Calculations on RbBiBe2F8 (space group R32) with r2SCAN yield a ΔEf of -3.11 eV atom⁻¹.
With r2SCAN+rVV10, we obtain for C12H14N2O (space group P-1) a ΔEf of -0.12 eV atom⁻¹.
Calculations on SrMnIn4 (space group Cmcm) with r2SCAN yield a ΔEf of -0.30 eV atom⁻¹.
With r2SCAN, we obtain for Li8AuIn2 (space group R-3m) a ΔEf of -0.34 eV atom⁻¹.